Calculations on Zr₃NbC₄ (zirconium niobium carbide) in R-3m, no. 166 (under biaxial strain of -1% in the (0001) plane) with r²SCAN yield a density of states within about 0.2 eV of the Fermi level of 0.245 states/eV per atom, an energy relative to the unstrained cell of 4.593 meV/atom and a mean in-plane stress, positive in tension of -5.729 GPa. Calculations on PbSi₃C in C2/m, no. 12 with rev-vdW-DF2 yield a density of states within about 0.2 eV of the Fermi level of 0.219 states/eV per atom. With revPBE, we obtain for ReIrCu₂N₆ (rhenium iridium copper nitride) in R-3, no. 148 (at a pressure of 4 GPa) a density of states within about 0.2 eV of the Fermi level of 0.635 states/eV per atom. Calculations on AuAsO₂ in P4mm, no. 99 with GGA-PBE (remark: doubtful: the average over energy may be far from the value at the Fermi level itself, and can even change the other way) yield a density of states within about 0.2 eV of the Fermi level of 0.225 states/eV per atom. Calculations on Ca₂HfNbO₆ (calcium hafnium niobium oxide) in P4/mmm, no. 123 (cell parameters taken from Sr₂HfNbO₆) with GGA-PBE yield a density of states within about 0.2 eV of the Fermi level of 0.252 states/eV per atom. Calculations on Sn5Si2C in P3m1 with PBE+SOC yield a density of states within about 0.2 eV of the Fermi level of 0.301 states/eV per atom. With GGA-PBEsol, we obtain for AsRuO3 in R3m (+1.6% biaxial strain in the (0001) plane) a density of states within about 0.2 eV of the Fermi level of 0.603 states/eV per atom, an energy relative to the unstrained cell of 4.123 meV/atom and a mean in-plane stress, positive in tension of 3.255 GPa. Calculations on ZrReS3Te in P3m1 with optB88-vdW yield a density of states within about 0.2 eV of the Fermi level of 0.893 states/eV per atom. With PBE+D2, we obtain for ordered NiGe₀.₅Si₀.₅ in Pmm2, no. 25 (uniaxially strained by +1% along [100]) a density of states within about 0.2 eV of the Fermi level of 0.321 states/eV per atom and a mean Fermi velocity of 5.805 10⁵ m/s. Calculations on ε-TaN in P-62m, no. 189 (under biaxial strain of -1.5% in the (0001) plane) with r²SCAN yield a density of states within about 0.2 eV of the Fermi level of 0.081 states/eV per atom. With GGA-PBE, we obtain for a 2D sheet of FeBr₂ (iron bromide) a density of states within about 0.2 eV of the Fermi level of 0.948 states/eV per atom, a spin polarisation near the Fermi level of -100 %, a mean in-plane Young's modulus of the sheet of 32.31 N/m and a largest spin moment on one atom of 3.395 μB. With GGA-PBE, we obtain for intermetallic Ti₃Zn in Pmm2, no. 25 (under biaxial strain of -1.5% in the (001) plane) a density of states within about 0.2 eV of the Fermi level of 1.102 states/eV per atom, a mean Fermi velocity of 1.496 10⁵ m/s, an energy relative to the unstrained cell of 5.118 meV/atom and a mean in-plane stress, positive in tension of -2.887 GPa.